## ScCu4Al (F-43m), tin at the aluminum position (Sn_{Al}), 1 in 4
r²SCAN+D3(BJ)-ATM results
substitution energy: 0.23 eV

## Cu2Al3 (P-3m1), hafnium at the aluminum position (Hf_{Al}) (11-fold site), 1 in 27
PET-MAD-S 1.6 (machine-learned potential) results
substitution energy: 0.87 eV

## Ca2YCu4Ge4 (C2/m), lanthanum at the calcium position (La_{Ca}), 1 in 6
WC results
remark: doubtful: it includes the strain energy of another functional's geometry
substitution energy: -0.43 eV

## Co2FeAl (Fm-3m), W substituting for Co, 1 in 16
HSE06 hybrid DFT results
remark: doubtful: it includes the strain energy of another functional's geometry
substitution energy: 2.67 eV

## Sr2AgGa4Ge3 (C222), Al substituting for Ge (4-fold site), 1 in 9
SOGGA results
substitution energy: -0.10 eV

## ordered Cd0.5Hg0.5Se (P1), aluminum at the mercury position (Al_{Hg}) (site 1 of 2), 1 in 8
TM results
remark: doubtful: it includes the strain energy of another functional's geometry
substitution energy: -1.01 eV

## Ga5AlSn (P4/mmm), Cd substituting for Sn, 1 in 4
r2SCAN meta-GGA results
substitution energy: -0.13 eV

## SrSnS2 (Pmc2_1), oxygen at the sulfur position (O_{S}) (next to 4 Sn and 2 Sr), 1 in 16
r2SCAN meta-GGA results
remark: doubtful: it includes the strain energy of another functional's geometry
substitution energy: -0.96 eV

## Zr2Rh2Ag (P4/mbm), titanium at the zirconium position (Ti_{Zr}), 1 in 12
r²SCAN+SOC results
remark: doubtful: it includes the strain energy of another functional's geometry
substitution energy: 0.33 eV

## La5PdCu2 (Fmmm), zinc at the palladium position (Zn_{Pd}), 1 in 4
HSE06 hybrid DFT results
substitution energy: 1.20 eV

## LaYNi2Ge4 (C2), antimony at the germanium position (Sb_{Ge}) (site 1 of 4), 1 in 16
DFT-LDA results
remark: doubtful: it includes the strain energy of another functional's geometry
substitution energy: 0.47 eV

## chalcopyrite AgInS2 (I-42d), Si substituting for Ag, 1 in 10
HSE06 hybrid DFT results
remark: doubtful: it includes the strain energy of another functional's geometry
substitution energy: 2.98 eV

## RhNiAuIn (F-43m), cadmium at the gold position (Cd_{Au}), 1 in 8
HSE06 hybrid DFT results
substitution energy: -0.52 eV

## Sc2Rh5ZnB2 (P4/mbm), selenium at the boron position (Se_{B}), 1 in 8
DFT (PBEsol) results
substitution energy: 1.73 eV

## Ca2OsInO6 (P21/c), Ga substituting for In, 1 in 4
SevenNet-0+D3(BJ) (machine-learned potential) results
remark: not the ground state
substitution energy: -0.44 eV

## Ag2CdZn3Ga2S8 (P1), Cl substituting for S (site 2 of 8), 1 in 16
DFT-LDA results
remark: doubtful: it includes the strain energy of another functional's geometry
substitution energy: 1.21 eV